First-principles data

monoclinic Li2SnO3 / hybrid DFT (HSE06) / computed smallest valence-to-conduction band separation at the same k-point: 5.23 eV / computed SOC-corrected band gap: 5.10 eV / computed spin-orbit-corrected direct band-gap energy: 5.23 eV
monoclinic NaTlMnCl4 (space group No. 11) / hybrid DFT (HSE06) / computed smallest valence-to-conduction band separation at the same k-point: 5.05 eV / computed SOC-corrected band gap: 4.55 eV
monoclinic Na2SrBr2Cl2 (space group No. 12) / hybrid DFT (HSE06) / computed smallest valence-to-conduction band separation at the same k-point: 5.38 eV / computed SOC-corrected band gap: 5.29 eV
orthorhombic AgGa(SeO3)2 (space group No. 62) / hybrid DFT (HSE06) / computed smallest valence-to-conduction band separation at the same k-point: 4.87 eV / computed SOC-corrected band gap: 4.77 eV / computed spin-orbit-corrected direct band-gap energy: 4.77 eV